{"formula": "PbBiOF3", "sg": "P4/nmm, no. 129", "xc": "HSE06 hybrid DFT", "theoretical least direct gap [eV]": 4.61}